1. Ca₄BiSbO (Cmcm, No. 63): RPBE (remark: doubtful: it includes the strain energy of another functional's geometry) E_mix (ref. Ca₄Sb₂O and Ca₄Bi₂O, both I4/mmm) 0.996 meV/atom